{"formula": "orthorhombic ZrHf2SiO8", "sg": "Amm2, orthorhombic", "xc": "DFT (r2SCAN)", "calculated direct band gap [eV]": 4.137}
{"formula": "orthorhombic Zn4SSe2Te", "sg": "Pmm2, orthorhombic", "xc": "HSE03", "calculated direct band gap [eV]": 1.976}